DFT results

Calculations on WS₂ doped to 10^20.7 cm⁻³ with tantalum and grown at 1000 °C with the anion chemical potential a fraction 0.5 of the way from the anion-poor to the anion-rich limit with VASP (PBEsol with hybrid band edges) yield a log10 of the p-type carrier density in 1/cm³ of 20.70 and a dopant chemical potential relative to saturation of 0.147 eV. Calculations on WSe2, doped with 10^20.6 cm⁻³ Nb, grown at 1000 °C with anion share 0.3 with our DFT code (r2SCAN) yield a log10 of the p-type carrier density in 1/cm³ of 20.60, an acceptor depth of 0.0823 eV and a dopant chemical potential relative to saturation of -0.267 eV. With VASP (PBEsol with hybrid band edges), we obtain for a 4H-SiC crystal grown at 1600 °C (anion share 1) with B incorporated at 10^20.15 cm⁻³ a log10 of the p-type carrier density in 1/cm³ of 14.78 and a dopant chemical potential relative to saturation of 0.782 eV. With VASP (PBEsol with hybrid band edges), we obtain for Ga-doped Ge with a doping level of 10^20.3 cm⁻³ and a growth temperature of 700 °C a log10 of the p-type carrier density in 1/cm³ of 20.30 and a log10 of the solid solubility limit in atoms/cm³ of 20.49. Calculations on ZnTe (P doping 10^19.3/cm³, Cl doping 10^18.8/cm³, growth temp. 1000°C, anion share 0.25) with VASP (PBEsol) yield a log10 of the p-type carrier density in 1/cm³ of 19.16, a log10 of the solid solubility limit in atoms/cm³ of 20.33 and a dopant chemical potential relative to saturation of 0.224 eV. With VASP (PBEsol with hybrid band edges), we obtain for GaAs doped to 10^17.4 cm⁻³ with zinc, grown at 1000 °C in 10^−1.5 bar of hydrogen with the anion chemical potential a fraction 0 of the way from the anion-poor to the anion-rich limit, and subsequently annealed at 375 °C a log10 of the p-type carrier density in 1/cm³ of 17.41, a log10 of the compensating charge concentration in cm⁻³ of 14.27, a log10 of the solid solubility limit in atoms/cm³ of 19.63 and a dopant chemical potential relative to saturation of -1.01 eV. With HSE (33% exact exchange) defect energies in mass action, we obtain for AlSb doped to 10^19 cm⁻³ with zinc and grown at 800 °C with the anion chemical potential a fraction 0.5 of the way from the anion-poor to the anion-rich limit a log10 of the p-type carrier density in 1/cm³ of 19.00, a log10 of the solid solubility limit in atoms/cm³ of 20.04 and a dopant chemical potential relative to saturation of -0.464 eV. With our DFT code (r2SCAN), we obtain for 10^15.7 cm⁻³ Zn-doped CuInSe₂ from growth at 450 °C, Cu share 1 and anion share 0.8 a log10 of the p-type carrier density in 1/cm³ of 20.69, a log10 of the compensating charge concentration in cm⁻³ of 15.1 and a dopant chemical potential relative to saturation of -0.861 eV. With our DFT code (r2SCAN), we obtain for silicon containing 10^20.4 gallium atoms per cm³ as grown in a 10^0 bar hydrogen ambient at 650 °C a log10 of the p-type carrier density in 1/cm³ of 20.40, a log10 of the solid solubility limit in atoms/cm³ of 19.54 and a dopant chemical potential relative to saturation of 0.351 eV. Calculations on CuI doped to 10^16 cm⁻³ with lithium and grown at 225 °C with the anion chemical potential a fraction 0.7 of the way from the anion-poor to the anion-rich limit with VASP (PBEsol with hybrid band edges) yield a log10 of the p-type carrier density in 1/cm³ of 18.65, an acceptor depth of 0.150 eV, a log10 of the compensating charge concentration in cm⁻³ of 16.84 and a dopant chemical potential relative to saturation of -0.516 eV. With VASP (PBEsol with hybrid band edges), we obtain for GaSb doped to 10^20.02 cm⁻³ with zinc, grown at 700 °C in 10^−1 bar of hydrogen with the anion chemical potential a fraction 0.65 of the way from the anion-poor to the anion-rich limit, and subsequently annealed at 400 °C a log10 of the p-type carrier density in 1/cm³ of 20.02, an acceptor depth of 0.0107 eV and a dopant chemical potential relative to saturation of -0.215 eV. With VASP (PBEsol with hybrid band edges), we obtain for BAs (Be doping 10^19.51/cm³, O doping 10^17/cm³, growth temp. 800°C, anion share 1) a log10 of the p-type carrier density in 1/cm³ of 19.51, a log10 of the compensating charge concentration in cm⁻³ of 12.47 and a dopant chemical potential relative to saturation of 2.67 eV. With VASP (PBEsol with hybrid band edges), we obtain for GaP doped to 10^17.2 cm⁻³ with zinc and grown at 800 °C with the anion chemical potential a fraction 0.35 of the way from the anion-poor to the anion-rich limit a log10 of the p-type carrier density in 1/cm³ of 17.16, a log10 of the compensating charge concentration in cm⁻³ of 12.5, a log10 of the solid solubility limit in atoms/cm³ of 19.21 and a dopant chemical potential relative to saturation of -0.748 eV. With VASP (PBEsol with hybrid band edges), we obtain for ZnSe, doped with 10^16.12 cm⁻³ Li, grown at 800 °C with anion share 0.9 a log10 of the p-type carrier density in 1/cm³ of 15.99, a log10 of the compensating charge concentration in cm⁻³ of 15.21 and a dopant chemical potential relative to saturation of -0.876 eV. Calculations on InP doped to 10^19.6 cm⁻³ with magnesium and grown at 1000 °C with the anion chemical potential a fraction 0.4 of the way from the anion-poor to the anion-rich limit with VASP (PBEsol with hybrid band edges) yield a log10 of the p-type carrier density in 1/cm³ of 18.23, a log10 of the solid solubility limit in atoms/cm³ of 20.10 and a dopant chemical potential relative to saturation of -0.0882 eV. Calculations on InAs with 47% GaAs, doped with 10^19.2 cm⁻³ Be, grown at 500 °C with anion share 0.8 and 10^−1 bar of hydrogen, annealed at 400 °C with HSE (33% exact exchange) defect energies with PBEsol corrections in mass action yield a log10 of the p-type carrier density in 1/cm³ of 19.20 and a log10 of the compensating charge concentration in cm⁻³ of 16.56. With VASP (PBEsol with hybrid band edges), we obtain for SnS doped to 10^20.4 cm⁻³ with thallium and grown at 300 °C with the anion chemical potential a fraction 1 of the way from the anion-poor to the anion-rich limit a log10 of the p-type carrier density in 1/cm³ of 20.40. With our DFT code (r2SCAN), we obtain for beryllium-doped c-BN grown at 1700 °C (anion share 1) with a doping level of 10^18.5 cm⁻³ a log10 of the p-type carrier density in 1/cm³ of 17.82, an acceptor depth of 0.174 eV, a log10 of the solid solubility limit in atoms/cm³ of 19.79 and a dopant chemical potential relative to saturation of -1.01 eV. With our DFT code (r2SCAN), we obtain for GaSe doped to 10^16.2 cm⁻³ with cadmium and grown at 750 °C with the anion chemical potential a fraction 0.9 of the way from the anion-poor to the anion-rich limit a log10 of the p-type carrier density in 1/cm³ of 16.11, an acceptor depth of 0.124 eV and a dopant chemical potential relative to saturation of -0.405 eV. With our DFT code (r2SCAN), we obtain for Cu₂O doped to 10^19.9 cm⁻³ with nitrogen, grown at 700 °C in 10^−2 bar of hydrogen with the anion chemical potential a fraction 0.6 of the way from the anion-poor to the anion-rich limit, and subsequently annealed at 600 °C (remark: hydrogen from H2 or its compound with the anion, whichever gives it the lower chemical potential) a log10 of the p-type carrier density in 1/cm³ of 19.62, an acceptor depth of 0.160 eV, a log10 of the compensating charge concentration in cm⁻³ of 14.84 and a dopant chemical potential relative to saturation of 0.803 eV. Calculations on GaAs doped to 10^19.22 cm⁻³ with beryllium, grown at 650 °C in 10^−1 bar of hydrogen with the anion chemical potential a fraction 0.57 of the way from the anion-poor to the anion-rich limit, and subsequently annealed at 550 °C with HSE (33% exact exchange) defect energies in mass action yield a log10 of the p-type carrier density in 1/cm³ of 19.22, a log10 of the compensating charge concentration in cm⁻³ of 14.61 and a dopant chemical potential relative to saturation of -0.198 eV. Calculations on GaSb doped to 10^20.7 cm⁻³ with beryllium and grown at 700 °C with the anion chemical potential a fraction 0.85 of the way from the anion-poor to the anion-rich limit with HSE (33% exact exchange) defect energies in mass action yield a log10 of the p-type carrier density in 1/cm³ of 20.57, a log10 of the solid solubility limit in atoms/cm³ of 20.25 and a dopant chemical potential relative to saturation of 0.253 eV. With our DFT code (r2SCAN), we obtain for AlP doped to 10^16.4 cm⁻³ with cadmium, grown at 550 °C in 10^−3.5 bar of hydrogen with the anion chemical potential a fraction 0.8 of the way from the anion-poor to the anion-rich limit, and subsequently annealed at 350 °C a log10 of the p-type carrier density in 1/cm³ of 16.01, a log10 of the solid solubility limit in atoms/cm³ of 17.24 and a dopant chemical potential relative to saturation of -0.270 eV. Calculations on SnSe, doped with 10^18.8 cm⁻³ Na, grown at 420 °C with anion share 1 with HSE (33% exact exchange) defect energies in mass action yield a log10 of the p-type carrier density in 1/cm³ of 18.92, a log10 of the compensating charge concentration in cm⁻³ of 13.73 and a dopant chemical potential relative to saturation of -0.130 eV.